Simulation summary

AlK3Sb2 [Ibam] / r2SCAN / incompressibility: 16 GPa
Cu13Li3 [Amm2] / r2SCAN / incompressibility: 118 GPa
MgNa2Cl4 [Pbam] / r2SCAN+rVV10 / incompressibility: 32 GPa
MnNiSi [Pnma] / r2SCAN / incompressibility: 157 GPa
Mg4VO5 [R-3m] / r2SCAN+U / incompressibility: 170 GPa
laihunite (Fe3Si2O8) / r2SCAN+U / incompressibility: 131 GPa
YP5 [P2_1/m] / r2SCAN+rVV10 / incompressibility: 72 GPa
CrB-type SrSi [Cmcm] / r2SCAN / incompressibility: 47 GPa